1. Y2Ir4InGe3 (space group P-4m2, tetragonal): DFT-r2SCAN formation enthalpy -0.8 eV atom⁻¹
2. CaNiCoC2 (space group I-4m2, tetragonal): PBEsol+SOC average DOS within approximately ±0.2 eV of the Fermi level 0.674 states/eV per atom
3. Co2Pt2Ni3 (space group C2/m, monoclinic): EAM (force field) average volume per atom 12 Å3/atom
4. Mg4Sn3S7 (space group Imm2, orthorhombic), pressurized to 1 GPa: DFT-HSE06 theoretical lowest direct bandgap 1.077 eV